Simulation summary

According to HSE, the point defect Rh_Si in diamond cubic Si (space group Fd3̄m, No. 227) (q = 0, S = 1/2, approximately C_3v symmetry) (remark: sensitive to the k-mesh) has an integrated spin density summed over all Rh sites of 0.24 electrons and an integrated spin density summed over all Si sites of 0.76 electrons.